Relaxed structures from a DFT study of these cases:
- perovskite CaTiO3 with 4 Sr for Ca and 4 Zr for Ti in 8 formula units; one quasi-random cell, stress-free
- perovskite SrZrO3; stress-free

They can include metastable forms, forms that only their symmetry keeps from distorting, and reference structures, such as a clean host or a free molecule. Many lattices were held, and may come from another functional. Learned potentials proposed many of the starting structures, and made any amorphous part.

A crystal, started in the perovskite structure (4 Ca, 24 O, 4 Sr, 4 Ti and 4 Zr atoms), loosely relaxed in PBEsol with the lattice free:
40
Lattice="7.9931 -0.0078 0.0022 -0.0077 7.9047 0.0019 0.0022 0.0019 7.8657" pbc="T T T"
O 2.213 1.832 0.032
Ca 7.592 3.916 0.046
O 5.643 5.582 0.026
Ca 0.151 7.717 0.016
Sr 4.058 0.047 0.055
O 5.796 2.305 0.094
O 0.017 5.653 1.528
O 6.367 0.084 1.597
O 0.065 2.362 1.762
Ti 1.808 2.012 1.934
O 2.365 3.888 1.942
Ti 5.898 1.908 2.033
Zr 1.979 5.904 1.973
Zr 5.977 5.968 2.037
O 1.645 0.089 2.113
O 4.093 1.655 2.246
O 5.813 3.894 2.343
O 3.996 6.358 2.356
Ca 0.108 0.056 3.939
O 6.419 1.661 3.899
Ca 3.465 0.081 3.99
O 1.816 2.06 3.958
Sr 3.821 3.795 3.969
Sr 7.895 3.893 3.97
O 1.679 5.899 4.025
O 6.618 6.22 3.964
O 5.791 3.951 5.567
O 3.948 6.32 5.574
O 3.946 1.695 5.711
O 1.619 0.082 5.811
Zr 5.978 1.916 5.902
Zr 5.917 5.982 5.873
Ti 1.87 1.922 5.967
O 2.305 3.995 5.974
Ti 1.915 5.811 5.962
O 0.079 2.382 6.16
O 0.097 5.644 6.334
O 6.405 0.002 6.396
O 2.352 6.164 7.818
Sr 3.896 3.849 7.866

A crystal, started in the perovskite structure (4 Ca, 24 O, 4 Sr, 4 Ti and 4 Zr atoms), relaxed in PBEsol with the lattice free:
40
Lattice="7.9982 -0.0108 -0.006 -0.0108 7.9174 0.0059 -0.0059 0.0058 7.8589" pbc="T T T"
Ca 0.115 0.377 0.01
O 5.813 2.273 0.051
O 6.389 0.08 1.571
O 0.028 5.481 1.617
O 0.118 2.297 1.654
Ti 1.893 2.043 1.91
O 2.403 3.867 1.898
Zr 1.96 5.932 1.894
Ti 5.869 1.964 2.006
Zr 6.026 6.019 1.977
O 1.669 0.055 2.06
O 4.083 1.624 2.205
O 5.799 3.865 2.304
O 4.024 6.293 2.317
O 6.458 1.673 3.842
Ca 3.486 0.04 3.942
Ca 0.126 0.115 3.88
O 1.809 2.02 3.919
Sr 7.922 3.945 3.901
Sr 3.82 3.999 3.937
O 6.641 6.246 3.92
O 1.763 5.819 3.975
O 5.811 3.942 5.523
O 3.995 6.267 5.524
O 3.953 1.625 5.653
Zr 5.963 1.923 5.818
Zr 5.974 6.001 5.839
O 1.63 7.877 5.768
Ti 1.951 2.09 5.909
O 2.312 3.886 5.931
Ti 1.856 6.015 5.916
O 0.094 2.255 6.189
O 0.113 5.531 6.219
O 6.404 0.004 6.356
O 2.252 1.795 7.849
Sr 3.917 3.91 7.815
Ca 7.598 3.925 7.849
O 5.716 5.56 7.849
O 2.419 6.062 7.762
Sr 4.064 0.047 7.85

A crystal, started in the perovskite structure (4 Ca, 24 O, 4 Sr, 4 Ti and 4 Zr atoms), relaxed in r2SCAN+rVV10 with the lattice free:
40
Lattice="8.0083 -0.008 -0.0037 -0.008 7.9285 0.0051 -0.0037 0.0051 7.878" pbc="T T T"
Ca 0.133 0.325 0.001
O 5.825 2.277 0.053
O 6.395 0.083 1.574
O 0.032 5.517 1.603
O 0.116 2.297 1.669
Ti 1.89 2.04 1.91
O 2.389 3.874 1.911
Zr 1.969 5.94 1.903
Ti 5.886 1.96 2.007
Zr 6.035 6.024 1.982
O 1.676 0.062 2.057
O 4.092 1.638 2.207
O 5.816 3.873 2.303
O 4.03 6.303 2.326
Ca 0.129 0.107 3.899
O 6.45 1.67 3.853
O 1.814 2.016 3.932
Sr 7.945 3.946 3.914
Sr 3.836 3.988 3.944
O 6.641 6.256 3.93
Ca 3.505 0.049 3.951
O 1.751 5.851 3.987
O 5.825 3.949 5.542
O 3.997 6.274 5.539
O 3.959 1.641 5.673
Zr 5.979 1.928 5.838
O 1.642 7.894 5.798
Ti 1.955 2.09 5.922
O 2.306 3.896 5.942
Ti 1.869 6.023 5.932
Zr 5.985 6.008 5.856
O 0.098 2.258 6.194
O 0.118 5.559 6.244
O 6.415 0.005 6.361
Sr 3.926 3.91 7.838
O 2.417 6.073 7.783
Sr 4.071 0.045 7.871
O 2.249 1.81 7.87
Ca 7.635 3.927 7.87
O 5.714 5.581 7.868

A crystal, started in the perovskite structure (4 Ca, 24 O, 4 Sr, 4 Ti and 4 Zr atoms), relaxed in LDA with the lattice free:
40
Lattice="7.9114 -0.0071 -0.0061 -0.0072 7.8408 0.0065 -0.006 0.0065 7.7926" pbc="T T T"
Sr 4.041 0.045 0
Ca 0.129 0.384 0.012
O 5.743 2.261 0.052
O 6.325 0.085 1.546
O 0.107 2.28 1.637
O 0.028 5.404 1.6
Ti 1.882 2.023 1.896
O 2.389 3.833 1.883
Zr 1.941 5.875 1.873
O 1.638 0.061 2.032
Ti 5.817 1.945 1.987
Zr 5.965 5.959 1.965
O 4.029 1.604 2.188
O 5.733 3.832 2.299
O 3.98 6.247 2.314
Ca 0.143 0.11 3.844
O 6.403 1.651 3.807
Ca 3.437 0.042 3.907
O 1.786 2 3.881
Sr 7.843 3.907 3.87
Sr 3.778 3.962 3.904
O 1.733 5.782 3.94
O 6.591 6.198 3.89
O 5.742 3.907 5.468
O 3.941 6.21 5.469
O 3.901 1.608 5.6
O 1.608 7.815 5.722
Zr 5.904 1.904 5.765
Zr 5.917 5.948 5.791
Ti 1.934 2.059 5.859
O 2.283 3.861 5.872
Ti 1.847 5.951 5.866
O 0.087 2.238 6.145
O 0.109 5.469 6.173
O 6.331 0.007 6.334
Sr 3.87 3.87 7.739
O 2.411 6.012 7.693
O 2.232 1.782 7.78
Ca 7.506 3.884 7.78
O 5.647 5.498 7.785
